DFT (PBEsol) gives β-Si3N4 (P63/m) (started as P63/m) an energy relative to the P31c structure of -0.56 meV/atom. PBE+D3 gives β-Ge3N4 (remark: doubtful: it includes the strain energy of another functional's geometry) an energy relative to the P31c structure of -2.53 meV/atom.